Computed values

At the HSE12s level, PdAu [C2/m] shows a softest optical mode frequency at q = 0 (negative if unstable) of 71.95 cm-1.

At the DFT-LDA level, Rb2CaMgF6 [Fm-3m] shows a softest optical mode frequency at q = 0 (negative if unstable) of 73.21 cm-1.

At the r2SCAN+D3(BJ) level, Cs2CaH2F2 [I4/mmm] (at 4 GPa) shows a softest optical mode frequency at q = 0 (negative if unstable) of 58.52 cm-1, a mean high-frequency relative permittivity of 2.836, a directionally averaged long-wavelength refractive index of 1.684 and a signed birefringence (n_ε − n_ω) of -0.011.

According to hybrid DFT (HSE06), HfTiMoZn [F-43m] has a softest optical mode frequency at q = 0 (negative if unstable) of 159.7 cm-1.

At the DFT (r2SCAN) level, BaPdGe3 [I4mm] (-3% uniaxial strain along [110], other dimensions held) shows a softest optical mode frequency at q = 0 (negative if unstable) of 99.95 cm-1.

According to PET-OMAD-S (machine-learned potential), Rh5Cd [P4/mmm] (+2.4% uniaxial strain along [110], other dimensions held) has a softest optical mode frequency at q = 0 (negative if unstable) of 75.48 cm-1.

At the DFT (PBEsol) level, ordered Si0.5Sn0.5 [P-6m2] (+1% equibiaxial strain in (0001)) shows a softest optical mode frequency at q = 0 (negative if unstable) of 45.64 cm-1, an average lattice thermal conductivity at 300 K of 46.95 W/(m K), a phonon thermal conductivity κ_ph in the plane normal to c at 300 K of 51.50 W/(m K), a lattice thermal conductivity κ_L along c at 300 K of 37.83 W/(m K) and an orientation-averaged phonon thermal conductivity at 300 K for isotopically pure material of 54.50 W/(m K).

According to GFN1-xTB (tight binding), ordered In0.8Al0.2P [R3m] has a softest optical mode frequency at q = 0 (negative if unstable) of 34.85 cm-1.

According to MACE-MPA-0 (machine-learned potential), ScGeS [P4/nmm] has a softest optical mode frequency at q = 0 (negative if unstable) of 72.58 cm-1.

According to DFT (PBEsol), mercuric fluorosilicate [R-3] (cell parameters taken from HgGeF6) has a softest optical mode frequency at q = 0 (negative if unstable) of 84.94 cm-1, a mean high-frequency relative permittivity of 2.444, a directionally averaged long-wavelength refractive index of 1.563 and a signed birefringence (n_ε − n_ω) of 0.031.

According to PET-MAD-S 1.6 (machine-learned potential), ordered Mg0.4Cd0.2Zn0.4Te [I-4m2] has a softest optical mode frequency at q = 0 (negative if unstable) of 34.11 cm-1.

According to DFT (r2SCAN), In6SbPTe4 [C2/m] has a softest optical mode frequency at q = 0 (negative if unstable) of 42.59 cm-1.

According to DFT (r2SCAN), CrAu3 [Pm-3m] has a softest optical mode frequency at q = 0 (negative if unstable) of 80.09 cm-1.

According to DFT (PBEsol), Sc2FeRuIn2 [Amm2] (ε_[100] = +1.2%, uniaxial) has a softest optical mode frequency at q = 0 (negative if unstable) of 108.7 cm-1.

At the DFT (PBEsol) level, BaWF6 [Fm-3m] (ε_[001] = +1%, uniaxial) shows a softest optical mode frequency at q = 0 (negative if unstable) of 31.27 cm-1.

As measured, unstrained CaF2 (fluorite, Fm-3m) has a thermal conductivity of 9.71 W/(m K). According to DFT (r2SCAN), alpha-calcium fluoride (ε_[110] = +0.75%, uniaxial) has a softest optical mode frequency at q = 0 (negative if unstable) of 254.8 cm-1, an average lattice thermal conductivity at 300 K of 10.50 W/(m K) and an orientation-averaged phonon thermal conductivity at 300 K for isotopically pure material of 10.56 W/(m K).

At the DFT (r2SCAN) level, LaYBi2 [R-3m] (+1% biaxial strain parallel to (10-10), zero out-of-plane strain) shows a softest optical mode frequency at q = 0 (negative if unstable) of 79.09 cm-1.

At the DFT (r2SCAN) level, cadmium(II) sulfide [R3m] (+1.5% equibiaxial strain in (0001)) shows a softest optical mode frequency at q = 0 (negative if unstable) of 30.55 cm-1.

At the DFT-LDA level, Pb2CdSe2Te [P-3m1] shows a softest optical mode frequency at q = 0 (negative if unstable) of 47.49 cm-1.

According to PET-OMat-S (machine-learned potential), ScPt6Al [P4/mmm] has a softest optical mode frequency at q = 0 (negative if unstable) of 75.19 cm-1.

According to DFT (PBEsol), BSi2Bi [I-42d] has a softest optical mode frequency at q = 0 (negative if unstable) of 75.59 cm-1.

At the MACE-MPA-0 (machine-learned potential) level, GaAsO3 [R3m] shows a softest optical mode frequency at q = 0 (negative if unstable) of 180.1 cm-1.

According to DFT (r2SCAN), Cu2ZnCl4 [P-42m] (cell parameters taken from Cu2ZnBr4) has a softest optical mode frequency at q = 0 (negative if unstable) of 37.59 cm-1.

According to DFT (r2SCAN), SrCAs2 [R-3m] has a softest optical mode frequency at q = 0 (negative if unstable) of 78.03 cm-1.